DFT results

- Au4 Ba1 In2 Mg1 [R-3m]: DFT-r2SCAN elastic constant (C11) 106 GPa, elastic constant (C12) 59.1 GPa, elastic constant (C13) 43.5 GPa, elastic constant (C33) 71.8 GPa, elastic constant (C44) 19.4 GPa, elastic constant (C14) -10.2 GPa
- Hf1 Pa3 Rb3 Se8 [R-3m]: r2SCAN+rVV10 field gradient Vzz (Rb) -5.88 ×10²¹ V/m², field gradient's asymmetry (Rb) 0.12, quadrupole coupling size (Rb) 19.0 MHz, highest NQR line (Rb) 9.52 MHz, field gradient Vzz (Hf) -3.20 ×10²¹ V/m², field gradient's asymmetry (Hf) 0.00